formula  space group  system  functional  remark  result
NbTaK<sub>2</sub>O<sub>6</sub>  P4/mmm  [001], [100] shear strain component = +3.6%  DFT (LDA)  -  energy relative to the unstrained cell 4.905 meV/atom; shear stress 3.555 GPa
Fe7Ni  P4/mmm  +1.5% shear strain between [110] and [001]  PET-OMat-S (machine-learned potential)  -  energy relative to the unstrained cell 0.833 meV/atom; shear stress 1.510 GPa
alpha′-InAg<sub>3</sub>  Pm-3m  ε_[001] = +3%, uniaxial  DFT (r2SCAN)  doubtful: the k-mesh, or the interpolation on it, may be too coarse  energy relative to the unstrained cell -1.628 meV/atom; uniaxial stress, positive in tension 0.013 GPa
BeMgO<sub>2</sub>  P3m1  under uniaxial strain of +1.5% in the [1-100] direction, other dimensions fixed  DFT-PBEsol  -  energy relative to the unstrained cell 1.155 meV/atom; uniaxial stress, positive in tension 2.891 GPa
PdPt<sub>3</sub>Mo<sub>2</sub>  Pmm2  +2% equibiaxial strain in (001)  PET-MAD-S 1.6 (machine-learned potential)  -  energy relative to the unstrained cell 16.92 meV/atom; mean in-plane stress, positive in tension 8.716 GPa
LaScTa2O8  Cm  -1% biaxial strain in the (001) plane  MACE-MPA-0 (machine-learned potential)  -  energy relative to the unstrained cell 1.986 meV/atom; mean in-plane stress, positive in tension -2.305 GPa
Mo2SSe2Te  P3m1  +2.25% shear strain between [11-20] and [0001]  PBE+D3(BJ)  -  energy relative to the unstrained cell 0.713 meV/atom; shear stress 0.502 GPa
2H-GaAs  -  (0001) biaxial strain, ε<sub>∥</sub> = +2.4%, ε<sub>⊥</sub> = 0  DFT-PBE  -  energy relative to the unstrained cell 12.35 meV/atom; mean in-plane stress, positive in tension 3.262 GPa
Si<sub>5</sub>C<sub>4</sub>Ge  Cm  (001) biaxial strain, ε<sub>∥</sub> = +2.4%, ε<sub>⊥</sub> = 0  PET-OMAD-S (machine-learned potential)  -  energy relative to the unstrained cell 17.01 meV/atom; mean in-plane stress, positive in tension 9.074 GPa
Sc3CoC4  Immm  +1.5% biaxial strain in the (001) plane  PET-MAD-S 1.6 (machine-learned potential)  -  energy relative to the unstrained cell 5.280 meV/atom; mean in-plane stress, positive in tension 5.005 GPa
Zr<sub>2</sub>SrBaO<sub>6</sub>  Pmm2  ε_[001] = +1.5%, uniaxial  MACE-MPA-0 (machine-learned potential)  -  energy relative to the unstrained cell 1.755 meV/atom; uniaxial stress, positive in tension 2.301 GPa
Ba2SnPbO6  Fm-3m  -1% biaxial strain in the (001) plane  PET-MAD-S 1.6+D3(BJ) (machine-learned potential)  -  energy relative to the unstrained cell 2.941 meV/atom; mean in-plane stress, positive in tension -3.209 GPa
gamma-GaSe  R3m  +3% biaxial strain in the (0001) plane  r2SCAN+D3(BJ)-ATM  -  energy relative to the unstrained cell 15.97 meV/atom; mean in-plane stress, positive in tension 3.287 GPa
Sn<sub>3</sub>SiC<sub>4</sub>  P-43m  +0.75% equibiaxial strain in (001)  PET-OMAD-S (machine-learned potential)  -  energy relative to the unstrained cell 1.186 meV/atom; mean in-plane stress, positive in tension 1.730 GPa
Ge2Si3  Cm  -2% biaxial strain in the (010) plane  GFN1-xTB (tight binding)  -  energy relative to the unstrained cell 8.947 meV/atom; mean in-plane stress, positive in tension -3.143 GPa
Fe<sub>3</sub>Mn<sub>2</sub>  Fmmm  -3.6% equibiaxial strain in (001)  MEAM (force field)  -  energy relative to the unstrained cell 34.61 meV/atom; mean in-plane stress, positive in tension -13.84 GPa
BiK<sub>2</sub>SbF<sub>12</sub>  Cmmm  under uniaxial strain of +3% in the [100] direction, other dimensions fixed  PET-OMAD-S (machine-learned potential)  -  energy relative to the unstrained cell 1.304 meV/atom; uniaxial stress, positive in tension 0.755 GPa
fluorite-type CoSi<sub>2</sub>  Fm-3m  -2% equibiaxial strain in (001)  GFN1-xTB (tight binding)  -  energy relative to the unstrained cell 5.474 meV/atom; mean in-plane stress, positive in tension -2.953 GPa
rhombohedral graphite (C)  R-3m  +1.5% biaxial strain in the (0001) plane, other dimensions held  GFN1-xTB (tight binding)  -  energy relative to the unstrained cell 17.26 meV/atom; mean in-plane stress, positive in tension 20.76 GPa
SnSiGe2  P3m1  -0.75% biaxial strain in the (0001) plane  GFN1-xTB (tight binding)  -  energy relative to the unstrained cell 0.842 meV/atom; mean in-plane stress, positive in tension -0.753 GPa
Hg<sub>3</sub>CdSe<sub>4</sub>  P-43m  -0.5% equibiaxial strain in (001)  Stillinger-Weber (force field)  -  energy relative to the unstrained cell 0.310 meV/atom; mean in-plane stress, positive in tension -0.355 GPa
Sn<sub>3</sub>S<sub>2</sub>Se  P-3m1  [0001], [1-100] shear strain component = +3.6%  DFT-PBEsol  -  energy relative to the unstrained cell 5.360 meV/atom; shear stress 1.966 GPa
NiSi3P4  I-42m  +3% uniaxial strain along [110]  PET-OMAD-S (machine-learned potential)  -  energy relative to the unstrained cell 5.582 meV/atom; uniaxial stress, positive in tension 3.527 GPa
Cs  Im-3m  -3% biaxial strain in the (111) plane  DFT-PBEsol  doubtful  energy relative to the unstrained cell 1.660 meV/atom
W<sub>2</sub>RbO<sub>6</sub>  Fm-3m  (001) biaxial strain, ε<sub>∥</sub> = +3%, ε<sub>⊥</sub> = 0  SevenNet-l3i5 (machine-learned potential)  -  energy relative to the unstrained cell 36.15 meV/atom; mean in-plane stress, positive in tension 12.80 GPa
LiMnSeTe  Cm  +1.5% uniaxial strain along [100]  PET-OMat-S (machine-learned potential)  -  energy relative to the unstrained cell 0.226 meV/atom; uniaxial stress, positive in tension 0.266 GPa
AlGa<sub>2</sub>ScIn<sub>2</sub>N<sub>6</sub>  Cm  under uniaxial strain of +1% in the [001] direction, other dimensions fixed  MACE-MPA-0 (machine-learned potential)  -  energy relative to the unstrained cell 0.858 meV/atom; uniaxial stress, positive in tension 2.068 GPa
Ga<sub>3</sub>InN<sub>4</sub>  P3m1  ε_[0001] = -0.8%, uniaxial  GFN1-xTB (tight binding)  -  energy relative to the unstrained cell 0.451 meV/atom; uniaxial stress, positive in tension -1.298 GPa
In3PSb2  I-4m2  +1.5% biaxial strain in the (001) plane  DFT-PBE  -  energy relative to the unstrained cell 2.766 meV/atom; mean in-plane stress, positive in tension 0.874 GPa
WMoO6  Imma  +1.8% shear strain between [010] and [001]  PET-OMAD-S (machine-learned potential)  -  energy relative to the unstrained cell 0.724 meV/atom; shear stress 0.909 GPa
D022 Pd<sub>3</sub>V  I4/mmm  -1.2% equibiaxial strain in (001)  PET-OMat-S (machine-learned potential)  -  energy relative to the unstrained cell 3.246 meV/atom; mean in-plane stress, positive in tension -3.066 GPa
Li3In  Fm-3m  -3% uniaxial strain along [110]  SevenNet-0 (machine-learned potential)  -  energy relative to the unstrained cell -1.055 meV/atom; uniaxial stress, positive in tension 0.580 GPa